Computed values

the Si adatom on Mo/Si-terminated C11b MoSi2(103), ideal cut / PBEsol + transition-state theory with r2SCAN vibrations (remark: the same calculation in r2SCAN missed its lab check on pure metals' adatoms; this ideal face wouldn't be stable in equilibrium) / log10[D$_{d}$ (cm²/s)] along [010] at T = 300 °C: -7.9
WSi$_{2}$ (I4/mmm, No. 139), V_WV_Si / PBEsol + transition-state theory with r2SCAN vibrations (remark: the same calculation in r2SCAN missed its lab check on diffusion in compounds; a lower path may exist; an unusually large prefactor, for which the harmonic approximation is untested) / log₁₀ of the defect's own diffusivity parallel to c (cm²/s, not multiplied by defect concentration) at 300 °C: -46.5